When ZrSiN2O in P21 is calculated with LDA+U, the volume per atom is 15.3 Å^3/atom.
When ordered Hf$_{0.75}$Zr$_{0.25}$O$_{2}$ in P$\bar{4}$m2, no. 115 (-0.8% isotropic strain within the (110) plane) is calculated with LDA, the volume per atom is 10.5 Å^3/atom.